Computed values

6-cation-layer unsupported (101) slab of polar Pmn2_1 HfO2, 3.4 × 5.1 × 3.8 Å cell setting, bare surfaces identified by the as-cleaved polarization direction | HSE06 on r2SCAN+rVV10 geometries (remark: not checked against measurements; the film left that phase as it relaxed, and what it became depends on the search) | slab energy in excess of the bulk crystal divided by the total area of both surfaces: 1.104 J/m^2 | total energy relative to the bulk m-phase (P21/c): 435.6 meV per cation | vacuum-level shift on going from the negatively to the positively polarised face: 0.00 eV
polar o-phase (Pca21) ZrO2 (100) film with 8 layers of metal ions and vacuum on both sides, in-plane variable-cell relaxation, area A taken as cut, bare surfaces, polar axis ∥ [001] | PBEsol on r2SCAN+rVV10 geometries (remark: not checked against measurements; the film left that phase as it relaxed, and what it became depends on the search) | slab energy in excess of the bulk crystal divided by the total area of both surfaces: 1.105 J/m^2 | total energy relative to the bulk m-phase (P21/c): 274.2 meV per cation | unsigned vacuum potential jump ΔV_vac between opposite faces: 0.00 eV
polar o-phase (Pca21) Hf0.5Zr0.5O2 (001) film with 2 layers of metal ions and vacuum on both sides, polarization along the c axis, alternating Hf/Zr layers, coverage of 2 H2O per 26 Å² on each surface | one-shot HSE06 on r2SCAN+rVV10 orbitals and geometries (remark: not checked against measurements; includes the effect of the field from its faces' net charge; it may have no barrier to the lower form; only metastable) | slab energy in excess of the bulk crystal and free H2O at 0 K, divided by the total area of both surfaces: 0.042 J/m^2 | energy above the monoclinic bulk (space group P21/c), with H2O referenced to the free molecule at 0 K: 101.7 meV per cation